Simulation summary

Compound, Space group, Theory, Result
TiV3Ga2C2, P3m1, DFT (r2SCAN), mean atomic volume 12.2 Å³ per atom
BaLa2PtO5, P4/mbm, DFT (r2SCAN), rigidity modulus 50 GPa; Young's modulus of elasticity 133 GPa